First-principles data

[r²SCAN] Mg₂CdSe₃ [No. 9]: formation energy = -1.2 eV/atom
[HSE06] VCoGe [No. 62]: formation energy = -0.1 eV/atom
[vdW-DF] Mg4LaIr2 [P42/mnm] (remark: doubtful: it includes the strain energy of another functional's geometry): formation energy = -0.5 eV/atom
[MACE-MPA-0 (machine-learned potential)] HfZrBi [No. 107]: formation energy = -0.2 eV/atom
[PBEsol] TiNb₅Rh₄Cu₄Al₂ [No. 42]: formation energy = -0.3 eV/atom
[r2SCAN+D3(BJ)] α-MgCl₂ [No. 166]: formation energy = -2.2 eV/atom [measured: formation enthalpy -641.32 kJ/mol (298.15 K)]
[PET-OMat-S (machine-learned potential)] ScTi₃ [No. 59]: formation energy = 0.1 eV/atom
[r2SCAN+D3(BJ)] MgSb₂F₈ [No. 12]: formation energy = -2.8 eV/atom